DFT results

cubic BN (F-43m, No. 216), +1% biaxial (111) strain at constant perpendicular cell length by DD-RSH-CAM => calculated band gap 6.62 eV; vs measured: unstrained BN (zincblende, F-43m): band gap = 6.4 eV (300 K)
tetragonal Na2TlNbO4 (I-42m, No. 121), -3% biaxial (001) strain at constant perpendicular cell length by PBEsol0 => calculated smallest direct gap 5.300 eV
rhombohedral La2TiInO6 (R-3, No. 148) by r2SCAN (remark: without LO-TO splitting) => highest zone-center phonon 675 cm⁻¹
monoclinic InAl6Sb3As4 (C2/m, No. 12), at 2 GPa by HSE06 => volume 20.5 Å³ per atom
Nb2OsNiSn2 (I-42d) by PBEsol => volume 18.6 Å³ per atom
Sc6Ga2C (Fm-3m) by PBEsol => volume 18.8 Å³ per atom
Al4PAs3 (P-4m2), +1% biaxial strain in the (001) plane by r2SCAN => calculated smallest direct gap 1.708 eV
In2Al5P3Sb4 (R3m) by r2SCAN+D3(BJ) => formation energy -0.30 eV per atom
trigonal HfNbSi2C4 (P3m1, No. 156), -2.25% biaxial (0001) strain at constant perpendicular cell length by r2SCAN => mean distance to the nearest neighbour 1.949 Å, shortest distance from C to its first shell of neighbours 1.862 Å, longest distance from C to its first shell of neighbours 2.066 Å
orthorhombic Ti3C (Cmmm, No. 65) by optPBE-vdW => formation energy -0.44 eV per atom
Hf2CSn MAX phase by PBEsol (remark: without LO-TO splitting) => highest zone-center phonon 598 cm⁻¹
alpha-Sr2VO4 (I4/mmm, No. 139), under biaxial strain of +1% in the (001) plane by optB88-vdW => density of states within about 0.2 eV of the Fermi level 0.356 states/eV per atom, spin polarisation near the Fermi level 83.87 %, largest spin moment on one atom 0.726 μB
NbRuRhAl (P4mm) by LAK => density of states within about 0.2 eV of the Fermi level 0.574 states/eV per atom, mean Fermi velocity 4.365 10⁵ m/s
trigonal MgHg2Zn3Te6 (P3m1, No. 156) by r2SCAN+D3(BJ)-ATM => formation energy -0.47 eV per atom
tetragonal Ga5NP4 (I-4, No. 82) by r2SCAN => volume 18.1 Å³ per atom
trigonal Co2AlGe2 (P-3m1, No. 164) by PBEsol => calculated band gap 0.00 eV